Calculated properties

RPBE predicts that Cl$_{i}$ in AlSc in #221 (remark: not checked against measurements) has an E$_{f}$ − E$_{f}$,min for Cl sites, Sc-rich limit bounded by zero native defect formation energy of 1.53 eV, an E$_{f}$ − E$_{f}$,min for Cl sites, Al-rich limit bounded by zero native defect formation energy of 0.84 eV and an E$_{f}$ − E$_{f}$,min for Cl sites at mid-range chemical potentials of 1.11 eV.
harmonic transition-state theory on optB88-vdW//rev-vdW-DF2 predicts that the reaction Ru(cyclo[C(CH2CH3)CCHCHCH])(EtCp)* → Ru(EtCp)* + cyclo[C(CH2CH3)CCHCHCH]* on Ru(10-15) (remark: the same calculation in rev-vdW-DF2 missed its lab check on barriers; the barrier may be too low, as DFT didn't follow the whole path) has a log10 of the forward rate coefficient in s⁻¹ at 200 °C of 0.8, a log10 of the forward rate coefficient in s⁻¹ at 300 °C of 2.8, a log10 of the forward rate coefficient in s⁻¹ at 400 °C of 4.2 and a log10 of the site-normalized backward rate constant in s⁻¹ at unit coverages, 300 °C of 1.1.
r²SCAN-D4//ωB97X-D3(BJ) gives the electron-induced heterolytic cleavage WOS$_{2}$ → WS$_{2}$⁺ + O⁻ in the gas phase (remark: not checked against measurements) a thermochemical onset at 0 K of 13.24 eV.
r²SCAN + spin-orbit coupling + Boltzmann transport with a constant relaxation time gives GaCu$_{2}$Ca$_{2}$ in #71 (structure optimized with r2SCAN, axes chosen so that c > b > a) (remark: the same calculation in r2SCAN missed its lab check on Hall coefficients for a constant mean free path; the mean Hall coefficient's sign depends on the scattering that is assumed; so anisotropic that a polycrystal's value can lie far from the mean) an ordinary Hall coefficient R$_{0}$ at 295 K in a weak field parallel to a (negative for electron-like carriers) of -2.81 ×10⁻¹⁰ m³/C, an ordinary R$_{H}$ at 295 K (H ∥ b, low-field limit, negative if electron-like) of 0.842 ×10⁻¹⁰ m³/C, a low-field ordinary R$_{H}$ (295 K, H ∥ c) of 1.41 ×10⁻¹⁰ m³/C and an orientationally averaged weak-field ordinary Hall coefficient at 295 K of -0.184 ×10⁻¹⁰ m³/C.
r²SCAN predicts that an In atom (bonded to 6 O; 3.99 Å from the defect) at an O vacancy (charge +2; the missing O was bonded to 3 In and 1 Ga; nearest metals In at 2.0 Å, In at 2.4 Å, In at 2.7 Å, Ga at 2.9 Å and In at 3.2 Å) in a-InGaZnO (In:Ga:Zn = 4:2:3) (remark: such values missed their lab check, which had only other elements; a learned potential made the glass) has a QCC C_Q for In-115 of -129 MHz and a quadrupolar asymmetry of 0.89.
r²SCAN predicts that the 13 non-hydroxyl O atoms (those within 4 Å of the defect) at interstitial H (charge +1; as a hydroxyl; nearest metals Ga at 2.3 Å, Ga at 2.5 Å, In at 3.2 Å, Ga at 3.4 Å and In at 3.5 Å) in a-InGaZnO$_{4}$ cooled at a rate of 270 × 10¹² K/s (remark: not checked against measurements; a learned potential made the glass; includes a lasting rearrangement of the glass; without the cell's charged background, about 0.2 eV higher per unit of positive charge) has an average defect-induced change in the initial-state O 1s binding energy of the same atoms of 0.06 eV.
r²SCAN with HSE06 band edges predicts that C$_{Nb}$ in ferroelectric NbLiO$_{3}$ (remark: this method missed its lab check) has a highest stable charge state of 3 e and a lowest charge state that is stable of -1 e.
PBEsol gives the Lu adatom on Al/Lu-terminated C15 Al2Lu(110) (most stable termination, unreconstructed) (remark: not checked against measurements; its lowest form is Lu on Al's site plus Al adatom; this ideal face wouldn't be stable in equilibrium) an effective formation energy, measured from the perfectly stoichiometric bulk crystal at 300 °C of 0.59 eV.
r²SCAN predicts that a Si dangling bond with three Si back-bonds in the near-interface region of Si(001) covered by HfO$_{2}$ (0.7 Å into the Si from interface 2, the lower (001) face of Si against HfO2, total charge 0, reaction: Si• + H2O → Si-OH + H) (remark: one path at one site in one model; the released atom ends up bonded, not free; an end point may not be fully relaxed; the path dips below its end; not checked against measurements) has an energy change from the isolated neutral dangling bond and gaseous H$_{2}$O to the final state of -1.18 eV.
a collision-limit estimate on PBE0-D3(BJ) gives the gas-phase reaction BCl(OiPr)2 → B(OiPr)2 + Cl (remark: not checked against measurements) a common logarithm of an upper bound on the high-pressure-limit rate constant in s⁻¹ at 200 °C of -38.4, a common logarithm of an upper bound on the high-pressure-limit rate constant in s⁻¹ at 300 °C of -28.7 and a common logarithm of an upper bound on the high-pressure-limit rate constant in s⁻¹ at 400 °C of -21.8.
PBEsol gives the band of the Ge-Cl stretch of Cl bonded to Ge (one mode per cell) at the reacting site before the step SiCl2(g) + Cl* → SiCl3* (at a surface Ge atom next to Ge) on Cl-passivated Si(001)-2×1 (supercell cross-section 2.4 nm²) (remark: not checked against measurements; rough, from few k-points) an infrared intensity per cell, sum of the two in-plane polarizations of 21 km/mol.
PBEsol predicts that the band of the antisymmetric N-C stretch of CH3 bonded to N (mixed with the rock of CH3 bonded to N; skeletal bend at Si bonded to two C, N and O; one mode per cell) at the reacting site after the step O-H* + SiMe2(NMe2)2 → O-SiMe2(NMe2)* + HNMe2 on α-cristobalite SiO$_{2}$(101) surface with 4.9 single silanol groups per nm² (supercell cross-section 1.6 nm²) (remark: not checked against measurements; the product may have lower forms) has an IR band intensity per simulation cell (electric field along the surface normal) of 0.0 km/mol.
HSE06 on r²SCAN geometries predicts that a Zn atom (bonded to 5 O; 3.68 Å from the defect) at an O vacancy (charge 0; the missing O was bonded to 4 Zn; nearest metals Zn at 1.5 Å, Zn at 1.8 Å, Zn at 2.0 Å, Zn at 2.4 Å and Zn at 3.2 Å) in amorphous InZnO_x (In/Zn = 1/5) (remark: such values missed their lab check; a learned potential made the glass) has a ⁶⁷Zn quadrupolar coupling constant C_Q of -23.7 MHz.
HSE06 on r²SCAN+rVV10 geometries predicts that wurtzite ZnO with Be on 8.33% of the cation sites ((0001) film at -3% biaxial strain, one quasi-random Zn44Be4O48 cell) (remark: this method missed its lab check) has a theoretical band-gap energy (counting any defect levels) of 2.77 eV.
rev-vdW-DF2 predicts that cleavage of chlorine from surface-bound AlClI, with AlI and Cl both staying adsorbed, on θ-CuAl$_{2}$(001) terminated by aluminum has a length of the breaking Al-Cl bond in the transition state of 2.70 angstrom, a ν‡ (magnitude of the imaginary frequency, fixed slab) of 25 cm⁻¹, a net Bader charge on the adsorbate in the activated complex of -1.03 e and a zero-point energy correction to the forward activation energy of -0.02 eV.
r²SCAN-D4//ωB97X-D3(BJ) predicts that the gas-phase dissociation SeMe(SH) → Se(SH) + CH3 (remark: not checked against measurements) has a ΔE$_{diss}$(0 K) of 2.14 eV.
HSE06 on r²SCAN geometries predicts that an O atom (bonded to 4 In; 2.78 Å from the defect) at an O vacancy holding one H (charge +1; as H on metal; the missing O was bonded to 1 In and 3 Zn; nearest metals Zn at 1.6 Å, Zn at 2.3 Å, In at 2.3 Å, Zn at 2.9 Å and Zn at 3.6 Å) in amorphous InZnO_x (In/Zn = 1/2) (remark: such values missed their lab check; a learned potential made the glass; includes a lasting rearrangement of the glass) has a ¹⁷O quadrupole coupling C_Q (eQV_zz/h) of 2.59 MHz.
rev-vdW-DF2 predicts that Mo(CH2CHCH2)Cp(CO)2 adsorbed on Mo(110) precovered with 1.7 CH2CHCH2 per nm² (cell cross-section 1.75 nm^2) (remark: this method missed its lab check on clean surfaces; an adsorbed state may be short-lived) has an adsorption energy (negative values indicate binding) of -4.78 eV.
CCSD(T)//ωB97X-D3(BJ) predicts that the gas-phase dissociative electron attachment e⁻ + AlMe(OtBu) → Al(OtBu) + CH3⁻ (remark: not checked against measurements) has a thermochemical onset at 0 K of 1.27 eV.
B2GP-PLYP-D3(BJ)//ωB97X-D3(BJ) gives gaseous Ta(iPr)Cl4 (name: tetrachloro(isopropyl)tantalum) (remark: not checked against measurements) a vertical IE of 9.90 eV, an adiabatic ionization potential of 8.38 eV, an EA_v of 1.76 eV, an EA (adiabatic) of 2.04 eV and a VDE of the anion of 2.30 eV.
CCSD(T)//ωB97X-D3(BJ) gives the gas-phase dissociative ionization e⁻ + YI3 → YI2 + I⁺ + 2 e⁻ (remark: not checked against measurements; includes a large, rough spin-orbit shift) a thermochemical onset at 0 K of 14.12 eV.
r²SCAN with HSE06 band edges gives Fe$_{i}$ in α-Ga$_{2}$O$_{3}$ (best-case growth conditions for incorporation, μ_Fe = 0 eV with the elemental standard state as zero) (remark: a lower state may be missing; an unsure finite-size correction; not checked against measurements) a formation energy (charge +4, Fermi level at VBM) of -7.21 eV, a formation energy (charge +3, Fermi level at VBM) of -6.00 eV and a defect formation enthalpy with the Fermi energy at midgap of 0.96 eV.
PBEsol on rescaled r²SCAN geometries (VASP) gives Ga_Al at the ISF on the (111) plane in AlSb in #216 (charge state 0, relative to its bulk site) (remark: not checked against measurements) a site energy at 0.5 Å from the fault center toward the cation face (hexagonal stacking) of 0.010 eV and a site energy E$_{site}$ in hexagonal (ABA) stacking at a distance of 3.1 Å from the central plane of the fault in the anion-face direction of 0.004 eV.
PBEsol predicts that interstitial F at the Σ3 (112)[1$\bar{1}$0] symmetric tilt grain boundary in RuAl with the CsCl structure (solute coverage of one atom per 0.87 nm²) (remark: not checked against measurements) has a Δ(2γ_int) per solute atom in the Rice-Wang model, solute at its most stable site on either fracture surface (negative = embrittling) of -3.90 eV.